According to r²SCAN, rhombohedral Sr2Hf7O16 (space group R-3, no. 148) (temperature: 600 K) has an upper cut-off frequency enclosing 50% of the integrated spectral thermal conductivity κ(ω) of 61 cm-1 and an upper cut-off frequency enclosing 90% of the integrated spectral thermal conductivity κ(ω) of 154 cm-1.